Formula; Space group; Functional; Formation enthalpy [eV/atom]
Ta2NbS6; P-31m, No. 162; r2SCAN+rVV10; -1.19
RbNbF6; Fm-3m; r2SCAN; -3.40
TlAgF6; P-1, No. 2; r2SCAN; -1.55
Li3TaS4; I-42m; r2SCANh; -1.29
UPdGa; P-62m, No. 189; PBE; -0.38
LiTlSe2; I-42d; r2SCAN; -0.74
NaAgTe; P-6m2; r2SCAN; -0.57
full-Heusler Pd2MnGe; -; PBE; -0.30
Bi2HgSe4; Cmc21, No. 36; r2SCAN+rVV10; -0.39
K2Ga3Te4; R-3m; r2SCAN+rVV10; -0.69
Ba4Ni3O9; P312, No. 149; r2SCAN+U; -1.98
CuMgMn4Ge2O12; P1, No. 1; r2SCAN; -1.94
cubic Laves phase LuCo2; Fd-3m; r2SCAN; -0.20
MnTiO4; Cmmm; r2SCAN+rVV10; -2.71
Mn3FeCo4P4; Pm, No. 6; PBE; -0.61
RbNiWCl6; P312, No. 149; r2SCAN+U+rVV10; -1.33